Calculated properties

compound & symmetry & method & result \\
\hline
monoclinic LiPu$_{4}$O$_{12}$ & C2/m & r2SCAN & volume 15.3 Å3/atom \\
monoclinic SnSe$_{3}$ & P2$_{1}$/m & r2SCAN+rVV10 & rigidity modulus 15.5 GPa; Young's modulus of elasticity 37.2 GPa; lateral contraction ratio ν 0.20; ρ 5.42 g/cm^3; bulk modulus under hydrostatic loading 19.7 GPa; elastic anisotropy index Aᵁ 2.5 \\
Ni2MnAl & I4/mmm & r2SCAN & average interband contribution to Im(ε) in the 800–2500 nm range 7.4 \\
Y4MgGa3 & P4/mmm & r2SCAN & principal component of the electric field gradient at the yttrium site -0.58 ×10²¹ V/m²; (V$_{xx}$ − V$_{yy}$)/V$_{zz}$ at the Y site 0.29; principal component of the electric field gradient at the magnesium site 0.36 ×10²¹ V/m²; (V$_{xx}$ − V$_{yy}$)/V$_{zz}$ at the Mg site 0.00; Mg quadrupolar coupling magnitude 1.76 MHz; Mg NQR frequency ν$_{NQR}$ (highest line) 0.527 MHz \\